## Re2WS6, 2D form
DFT-r2SCAN results
density of electronic states g(E) within roughly 0.4 eV on either side of the Fermi level: 0.593 states/eV per atom

## Ta2VS6, sheet
SevenNet-0 (machine-learned potential) results
remark: doubtful: the cell and its end members may not have kept one structure
ΔE_mix vs. isostructural 2D TaS2 and 2D VS2: -6.989 meV per atom

## ordered PbS0.5Te0.5 (space group #156)
HSE06@PBE results
theoretical lowest direct band-gap energy E_dir: 0.414 eV

## Al3GaB2N6 (space group #8), neutral antisite gallium on the aluminum sublattice (Ga_Al) (site 1 of 3), 36 atoms per supercell
DFT-PBEsol results
average outward relaxation of the first-neighbor shell around the defect: 0.040 Å
maximum change in position of a host atom: 0.062 Å

## GaInSeTe (space group #156), iodine substituting for tellurium (I_Te) (next to 3 Ga), site fraction 1/8
PBE+D3(BJ) results
remark: doubtful
total spin magnetic moment of the cell: 0.102 Bohr magnetons
maximum site-projected spin moment: 0.008 Bohr magnetons

## W3TaSi8 (space group #123), neutral oxygen at an interstitial site (O_i), 24 atoms per supercell
DFT-r2SCAN results
density of electronic states g(E) within roughly 0.4 eV on either side of the Fermi level: 0.177 states/eV per atom

## Fe7Nb3Ta3 (space group #160)
DFT-r2SCAN results
net spin moment: 1.1 μB/atom

## alpha-cristobalite germanium dioxide, (001) facet, d_slab = 5.4 Å
PBE0@PBE results
E_vac − E_CBM: 5.1 eV

## copper chromium disulfide (space group #160), (11-20) facet, d_slab = 6.9 Å
DFT-PBEsol results
⟨d_NN⟩: 2.227 Å
height difference between the highest and lowest nuclei in the film: 5.452 Å
minimum atomic pair distance r_min: 2.173 Å

## barium metatantalate (space group #55), (100) facet, d_slab = 6.1 Å
DFT (LDA) results
E_vac − E_CBM: 3.2 eV

## kyanite (Al2SiO5) (space group #2)
HSE06@PBE results
theoretical widest DOS gap near the Fermi level E_F: 7.605 eV
theoretical gap between the highest occupied and lowest unoccupied levels: 7.605 eV
experiment: band gap = 9.4 eV (kyanite, 300 K, normal-incidence specular reflectance)

## ordered Na0.5Li0.5Pt2 (space group #216), silver substituting for sodium (Ag_Na), site fraction 1/4
optB86b-vdW results
density of electronic states g(E) within roughly 0.4 eV on either side of the Fermi level: 0.426 states/eV per atom